chalcopyrite ZnSnN2, +1% biaxial strain in the (001) plane | PBEsol | lowest optical phonon at the zone centre (negative if imaginary): 138.5 cm⁻¹
CdSnGeZnO4 [Pm] | r²SCAN | lowest optical phonon at the zone centre (negative if imaginary): 55.52 cm⁻¹ | mean electronic relative permittivity: 7.577 | long-wavelength refractive index (mean over directions): 2.753
Heusler FeCo2Ge, -1.2% uniaxial strain along [110] | r²SCAN | lowest optical phonon at the zone centre (negative if imaginary): 213.9 cm⁻¹
TiWPtAl3 [Amm2] | PBEsol | lowest optical phonon at the zone centre (negative if imaginary): 113.7 cm⁻¹ | electron-phonon coupling constant λ: 0.222 | electrons' mean free path at 300 K: 8.054 nm